LDA gives the (0001) facet of MoSn2 (P6222) (d_slab = 4.9 Å) (remark: doubtful: it includes the strain energy of another functional's geometry) a surface energy γ of 1.50 J/m2. PBE predicts that neutral V_Fe (next to 4 Ni and 8 Pt) in Fe2Pt3Ni3 (P-4m2) (32-site supercell, all Δμ = 0 relative to the elemental phases) has a formation energy E_f of 1.13 eV. HSE06@PBE gives Ge_Si in Ag2SiTeO6 (R3) (1-in-4 replacement) a theoretical occupied-unoccupied gap of 2.104 eV. PBEsol gives the (11-20) facet of LiVO2 (R-3m) (d_slab = 5.5 Å) a surface energy γ of 1.30 J/m2. PBEsol gives a (100) surface slab of NaZnSb (roughly 11 angstroms thick) a vacuum work function of 3.55 eV. PBEsol gives the (001) facet of Zr2N2O (Pnma) (d_slab = 4.2 Å) a mean NN distance of 1.967 Å, a vertical distance between the film's topmost and bottommost nuclei of 3.509 Å and a shortest nearest-neighbor distance of 1.942 Å. PBEsol gives Pb4SiGe7 (P3m1) (remark: doubtful: it includes the strain energy of another functional's geometry) a formation energy from the elements of 0.27 eV per atom. PBEsol predicts that Mn substituting for V in V2N3 (P-3m1) (1 in 14) (remark: doubtful) has a substitutional energy of 1.47 eV. PET-OMAD-S (machine-learned potential) predicts that a neutral Sn interstitial in ZrSnTe4 (P2/m) (24-atom cell, from the pure elements) (remark: doubtful: it includes the strain energy of another functional's geometry) has a formation energy E_f of -0.34 eV. PBEsol gives Na3LiScNbN4 (Pm) (remark: doubtful: the cell and its end members may not have kept one structure) an E_mix (ref. Li4ScNbN4 and Na4ScNbN4, both P2/m) of 30.40 meV per atom. MACE-MPA-0 (machine-learned potential) gives the (100) facet of CeNi2Ge2 (I4/mmm) (d_slab = 6.1 Å) a surface energy γ of 1.31 J/m2. PBEsol predicts that AlGa7As4Sb4 (Pm) has an atomic volume of 25.6 Å³/atom. r2SCAN predicts that the (110) facet of gamma-CuCl (d_slab = 7.5 Å) has a VBM depth below vacuum of 5.41 eV. HSEsol gives the (010) facet of In2ScAlN4 (Cm) (d_slab = 6.9 Å) a VBM depth below vacuum of 5.58 eV. PBEsol gives neutral V_N (next to 5 Mo and 1 Ru) in Mo2RuN3 (Cc) (periodic cell with 36 atoms) a density of states within about 0.4 eV of the Fermi energy of 0.528 states/eV per atom. r2SCAN predicts that the (100) facet of FeB-type HfSi (d_slab = 17.1 Å) has a density of states within about 0.2 eV of the Fermi energy of 0.436 states/eV per atom. HSE06@PBE gives the (100) facet of BaZnAsF (P4/nmm) (d_slab = 8.4 Å) a VBM depth below vacuum of 4.01 eV. HSE06@PBE gives the (110) surface of zinc-blende GaAs (F-43m) (12.2 Å film) a VBM depth below vacuum of 5.27 eV. As measured, the (110) surface of GaAs (F-43m) has an ionisation energy of 5.5 eV (zinc blende, single crystal, (110) face, cleaved in UHV). PBE gives a sheet of HfSn2S6 (C2/m) (2 layers) a VBM depth below vacuum of 6.82 eV. r2SCAN predicts that a sheet of CdI2-type MgI2 (P-3m1) (2 layers) has a theoretical bandgap of 4.23 eV. optB88-vdW predicts that the (100) surface of NdRh2Si2 (I4/mmm) (4.1 Å film) has a vacuum work function of 3.98 eV. PBEsol gives the (100) facet of CoFe (Cmmm) (d_slab = 5.6 Å) a surface energy γ of 2.90 J/m2. rev-vdW-DF2 gives a 2D sheet of WMoTe4 (Pmma) (1L nanosheet) a VBM depth below vacuum of 5.00 eV. r2SCAN gives Sn substituting for Cd in Na2CdPb (F-43m) (1 in 8) a substitutional energy of 0.54 eV. r2SCAN gives Nb substituting for Ti in ZrTiNO (R3m) (25% Nb) a density of states within about 0.4 eV of the Fermi energy of 0.395 states/eV per atom. r2SCAN+rVV10 predicts that D03 Fe3Co (Fm-3m) has a theoretical bandgap of 0.00 eV. LAK gives neutral Zn_i in MgCd2Zn3O6 (P3m1) (36-site supercell, all Δμ = 0 relative to the elemental phases) (remark: doubtful: it includes the strain energy of another functional's geometry) a formation energy E_f of 2.12 eV. r2SCAN predicts that In2PAs (R3m) has an atomic volume of 27.1 Å³/atom. PET-MAD-S 1.6+D3(BJ) (machine-learned potential) predicts that a 2D sheet of InGaS2 (R3m) (1L nanosheet) has a formation energy from the elements of -0.71 eV per atom. r2SCAN predicts that W_V (8-fold site) in gamma-LiV2O5 (1-in-8 replacement) has a theoretical widest gap in the density of states around EF of 1.714 eV and a theoretical occupied-unoccupied gap of 0.000 eV. PBEsol+D3 predicts that the (001) surface of CdSe2O5 (C2/c) (7.8 Å film) has a VBM depth below vacuum of 6.52 eV. PET-OMAD-S (machine-learned potential) predicts that Nb6PtAu (Pm-3) has a compression modulus of 188 GPa.